DFT results

According to transition-state theory on HSE06-D3(BJ)//r2SCAN+rVV10, the reaction Cl* + H* → HCl(g) (recombinative desorption) at neighbouring atoms of two dimers in one row (Si-Cl and Si-H) on H-terminated Si(001)-(2×1) apart from the reaction site, with one P atom in the nearest equivalent top-layer site not bonded to the reaction site (no H on P, 2.36 nm² cell) (remark: r2SCAN+rVV10 missed its lab check on barriers; a lower path may exist; the products lie above the transition state) has a log₁₀ of the first-order rate constant for barrier crossing at 400 °C, in s⁻¹ of -7.9, a log₁₀ of the first-order rate constant for barrier crossing at 600 °C, in s⁻¹ of -2.9, a log₁₀ of the first-order rate constant for barrier crossing at 800 °C, in s⁻¹ of 0.2 and a log₁₀ of the first-order rate constant for barrier crossing at 1000 °C, in s⁻¹ of 2.4. At the PBE0-D3(BJ)//ωB97X-D3(BJ) level, the gas-phase ion-pair formation e⁻ + AlH3(py) → AlH3⁻ + pyridine⁺ + e⁻ (py: pyridine) (remark: not checked against measurements) shows a 0 K thermochemical limit for the reaction of 9.74 eV. At the HSE06 level, C_i-Al_Si in Si (charge 0, spin 1/2, about C2v symmetry) shows a total spin-up minus spin-down population of the Al atoms of 0.01 electrons, a total spin-up minus spin-down population of the C atoms of 0.59 electrons and a total spin-up minus spin-down population of the Si atoms of 0.40 electrons. According to TASK on r2SCAN geometries, R3m InGaZnO4 with Ti substituted for 6.25% of the In atoms (7.7×10²⁰ cm⁻³) (crystal with Ga and Zn in separate layers, periodic array of neutral dopants, at the undoped r2SCAN lattice, no spin-orbit coupling) (remark: not checked against measurements; dopant states pin the Fermi level, so the carrier count is an estimate) has a mean energy of the third-lowest Ti d level in the conduction band (above the valence band edge) of 5.58 eV, a bottom of the third-lowest Ti d level in the conduction band (above the valence band edge) of 5.50 eV, a top of the third-lowest Ti d level in the conduction band (above the valence band edge) of 5.80 eV, a filling of the third-lowest Ti d level in the conduction band of 0.0 % and a share on Ti of the third-lowest Ti d level in the conduction band of 55 %. According to transition-state theory on optB88-vdW//r2SCAN+rVV10, the reaction [C6H4N3]* + MoCl5 → Cl* + [C6H4N3]MoCl4 at a full inhibitor layer of benzotriazole (bound by benzotriazole + NH2* → C6H4N3* + NH3; 3.4 per nm²) on amorphous Si3N4 surface with 4.3 NH2 nm⁻² and 4.3 NH nm⁻² (1.16 nm² cell, gas at 10 Pa) (remark: not checked against measurements; from a constrained structure, not a true saddle; its edge-sharing tetrahedra may be unusually reactive; one patch of a glass that a learned potential made; the slab has a lower form; with estimated vibrations) has an Arrhenius activation energy of the reaction from the adsorbed state at 400 °C of 1.19 eV, a log10 of the rate constant from the adsorbed state in s⁻¹ at 400 °C of 1.8, a log10 of the reverse rate constant in s⁻¹ at 400 °C of 7.4 and a log10 of the fraction of impinging molecules that react at 400 °C of -8.9. According to ωB97M(2)//PBE0-D3(BJ), the gas-phase reaction TeH(NHtBu) → Te + tBuNH2 (remark: not checked against measurements; spin-orbit coupling is treated only roughly) has a 298 K reaction enthalpy of 54.9 kJ mol⁻¹. According to ωB97M-V/SMD//B3LYP-D4 with no outer waters, the aqueous conversion of [Zn(NO3)2(H2O)4] (octahedral, singlet, ligand bound by 2 O) to [Zn(NO3)2(H2O)3] (octahedral, singlet, ligand bound by 3 O) (balanced by liquid water; ligand, in any protonation state: nitrate) (remark: not checked against measurements) has a standard ΔG at 25 °C of -0.5 kJ mol⁻¹. According to r²SCAN, an O atom (bonded to 1 In and 3 Zn; to 1 In, 1 Ga and 2 Zn without the defect; 3.92 Å from the defect) at an O vacancy holding two H (charge +2; as one H on metal and a hydroxyl; the missing O was bonded to 1 In, 1 Ga and 2 Zn; nearest metals Ga at 1.8 Å, Zn at 2.1 Å, In at 2.5 Å, Zn at 2.9 Å and Zn at 3.5 Å) in amorphous In-Ga-Zn oxide (In:Ga:Zn = 4:2:3) (remark: not checked against measurements; a learned potential made the glass; without the cell's charged background, about 0.2 eV higher per unit of positive charge; with the core hole its sign may differ) has a ΔE_B(O 1s, initial state) with respect to the pristine-film O average of -0.15 eV and a ΔE_B(O 1s, initial state) with respect to the same site in the defect-free cell of 0.42 eV. According to r2SCAN+rVV10, a surface Mo atom (bonded to H, O and 10 Mo; 1.1 Å below the adsorbate-free surface's top heavy atom) beside the adsorbed product of the step H2O → OH* + H* (H2O dissociates at a bond to H) on Mo(110), with half a layer of O in threefold hollows (2×1) (coverage 0.89 per nm²) (remark: the product may have lower forms) has an interatomic distance between bonded Mo and H atoms of 1.85 Å, an interatomic distance between bonded Mo and O atoms of 2.04 Å, a length of the shortest molybdenum–molybdenum bond of 2.65 Å and a largest bonded Mo–Mo distance of 3.21 Å. According to r2SCAN+rVV10, a single Co adatom at an A step (with a square microfacet) of Cu(111) (remark: this method missed its lab check on metal adatoms) has an E_ads at the step foot (vs. free atom, negative = bound) of -3.911 eV. At the r²SCAN level, a Zn atom (neighbours O at 1.96, 2.04, 2.08 and 2.09 Å; H at 1.73 Å; nearest metal Zn at 2.60 Å; 1.73 Å from the defect) at interstitial H (charge -1; as H on metal; nearest metals Zn at 1.7 Å, Zn at 1.7 Å, Zn at 1.8 Å, Zn at 2.8 Å and In at 3.2 Å) in a-In-Zn-O (cation ratio In:Zn = 1:2) (remark: such values missed their lab check; a learned potential made the glass; it may ionize in a larger cell; usually not the lowest form at this charge) shows a QCC C_Q for Zn-67 of 18.4 MHz and a η (EFG) of 0.82. According to r2SCAN+rVV10, the reaction B-C + H2O → B-OH + H-C of one molecule with one B-C bond in amorphous SiBCN containing 8 atomic percent hydrogen (modeled as Si28B24N54C8H10) (at one 1.55 Å bond picked as typical, with the attacked B bonded to 2 N and 1 C, and the leaving C to 2 B and 2 Si at angles of 99°, 111° and 118° to the bond) (remark: barely checked against measurements; the glass is a bond-switching model; this glass's gap and easiest reactions may be those of defects; probably about 0.2 eV too low, to judge by coupled cluster on molecules) has an E(TS) − E(free molecule) − E(empty glass) of 1.38 eV and a transition-state energy above the molecule's lowest state beside the bond of 2.05 eV.